Computed values

Formula  Space group  Functional  Result
Hf₁₅N₁₄O₁₀Sn  P1, no. 1  DFT-r2SCAN  density 10.13 g/cm³; cohesive energy 7.32 eV/atom
hafnium nitride Hf₁₁N₁₅  C2/m, no. 12  DFT-r2SCAN  density 10.32 g/cm³; signed distance to the hull of all other phases (positive above) 102 meV per atom; cohesive energy 7.20 eV/atom; N(EF) 0.31 per eV per atom
Zr-Ga compound ZrGa₂  Cmmm, no. 65  DFT-r2SCAN  density 7.21 g/cm³; signed distance to the hull of all other phases (positive above) 25 meV per atom; N(EF) 0.31 per eV per atom
Co₄MgMnNiYb₂  Imma, no. 74  DFT-r2SCAN  density 8.90 g/cm³; signed distance to the hull of all other phases (positive above) 63 meV per atom; cohesive energy 3.70 eV/atom; N(EF) 1.12 per eV per atom
N₃Sb₁₂TeVZr₁₉  P312, no. 149  DFT-r2SCAN  density 7.67 g/cm³; cohesive energy 5.41 eV/atom; N(EF) 0.422 per eV per atom
rubidium scandium oxide RbSc₃O₅  C2/m, no. 12  r²SCAN+rVV10  density 3.98 g/cm³; cohesive energy 6.58 eV/atom
Co-Ni-Pt compound Co₄NiPt₄  Cmcm, no. 63  DFT-r2SCAN  density 15.11 g/cm³; signed distance to the hull of all other phases (positive above) 74 meV per atom; cohesive energy 5.20 eV/atom; N(EF) 0.76 per eV per atom
lutetium bismuth magnesium oxide LuBiMg₂O₆  R3, no. 146  DFT-r2SCAN  density 7.27 g/cm³; signed distance to the hull of all other phases (positive above) 48 meV per atom; cohesive energy 5.16 eV/atom